Calculated properties

RPBE-D3(0) on r²SCAN+rVV10 geometries gives one HF molecule on free-standing monolayer h-BN with a triangular 16-atom hole (ten B and six N) whose 12 rim atoms are replaced by O (the relaxed defect's two sides differ, and one is called the upper) (remark: r2SCAN+rVV10 missed its lab check on the few such cases measured; partly strain, at r2SCAN+rVV10's lattice constant) a ΔE‡ for permeation from the upper-side physisorbed minimum of 0.118 eV.